Computed values

Formula, Symmetry, Theory, Remark, Formation energy [eV per atom]
Ga2Hf6C, "P4/mmm, tetragonal", DFT-r2SCAN, -, -0.4
CuPtScMg, "F-43m, cubic", r2SCAN-L, -, -0.7
Au4Ca4BiSb3, P-43m, vdW-DF-cx, -, -0.8
In4SnTe7, "P-3m1, trigonal", rVV10, -, -0.2
InMn2CuS4, "I-42m, tetragonal", DFT-HSE06, -, -0.9
PtRh2Ru, "I-4m2, tetragonal", r2SCAN+SOC, -, 0.0
Co4LuYCa2Ge4, "C2/m, monoclinic", optB86b-vdW, doubtful: it includes the strain energy of another functional's geometry, -0.5
Bi2Be2LiK, "P-3m1, trigonal", mBEEF, -, -0.1